MgCu2Zn4 [R-3m] by SevenNet-0 (machine-learned potential) -> average volume per atom 14.5 Å^3/atom